Computed values

MoTe2 (molybdenum ditelluride) (R3m, no. 160), temperature: 900, bands: hse06, doping: 21 by Boltzmann transport at a constant relaxation time (r²SCAN's bands fitted to HSE06's, with spin-orbit coupling) => S (n-type, 10²¹ cm⁻³, 900 K, constant τ) -129 μV/K, conductivity effective mass m*_c at 900 K for an electron concentration of 10²¹ cm⁻³ 0.63 mₑ, N_v*K* (n-type, n = 10²¹ cm⁻³, T = 900 K) 4.2, power factor S²σ at optimal electron doping at 900 K for a relaxation time of 10 fs 74.6 μW/(cm K²), maximum n-type power factor along the best axis at 900 K (τ = 10 fs) 94.5 μW/(cm K²), n-type power factor anisotropy at 900 K (best-axis peak over worst-axis value at the same doping) 1.5
ZrOTe (P4/nmm, no. 129), temperature: 900, bands: hse06, doping: 21 by Boltzmann transport at a constant relaxation time (r²SCAN's bands fitted to HSE06's, with spin-orbit coupling) => S (n-type, 10²¹ cm⁻³, 900 K, constant τ) -210 μV/K, conductivity effective mass m*_c at 900 K for an electron concentration of 10²¹ cm⁻³ 1.60 mₑ, N_v*K* (n-type, n = 10²¹ cm⁻³, T = 900 K) 3.2, power factor S²σ at optimal electron doping at 900 K for a relaxation time of 10 fs 77.2 μW/(cm K²), maximum n-type power factor along the best axis at 900 K (τ = 10 fs) 104.3 μW/(cm K²), n-type power factor anisotropy at 900 K (best-axis peak over worst-axis value at the same doping) 4.4
SrLa2O4 (Fd-3m), temperature: 900, bands: hse06, doping: 21 by Boltzmann transport at a constant relaxation time (r²SCAN's bands fitted to HSE06's, with spin-orbit coupling) => S (n-type, 10²¹ cm⁻³, 900 K, constant τ) -112 μV/K, conductivity effective mass m*_c at 900 K for an electron concentration of 10²¹ cm⁻³ 0.80 mₑ, N_v*K* (n-type, n = 10²¹ cm⁻³, T = 900 K) 2.2, power factor S²σ at optimal electron doping at 900 K for a relaxation time of 10 fs 43.7 μW/(cm K²), maximum n-type power factor along the best axis at 900 K (τ = 10 fs) 43.7 μW/(cm K²), n-type power factor anisotropy at 900 K (best-axis peak over worst-axis value at the same doping) 1.0
rock-salt LiCl (Fm-3m), temperature: 900, bands: hse06, doping: 21 by Boltzmann transport at a constant relaxation time (r²SCAN's bands fitted to HSE06's, with spin-orbit coupling) => S (n-type, 10²¹ cm⁻³, 900 K, constant τ) -114 μV/K, conductivity effective mass m*_c at 900 K for an electron concentration of 10²¹ cm⁻³ 0.55 mₑ, N_v*K* (n-type, n = 10²¹ cm⁻³, T = 900 K) 4.1, power factor S²σ at optimal electron doping at 900 K for a relaxation time of 10 fs 67.0 μW/(cm K²), maximum n-type power factor along the best axis at 900 K (τ = 10 fs) 67.0 μW/(cm K²), n-type power factor anisotropy at 900 K (best-axis peak over worst-axis value at the same doping) 1.0